Q: What does ωB97X-D3(BJ) give for the gas-phase ligand-exchange TS for NbH3F2 + SiH4 → NbH4F + SiH3F (singlet-state reaction)?
A: The r_Nb–F (breaking bond) is 2.14 angstrom, the order of the breaking niobium-fluorine bond from Mayer analysis is 0.35, the r_Si–H (breaking bond) is 1.62 angstrom, the order of the breaking silicon-hydrogen bond from Mayer analysis is 0.57, the interatomic distance R(Nb-H) of the incipient bond is 1.92 angstrom and the Nb–H Mayer bond order (forming bond) is 0.39.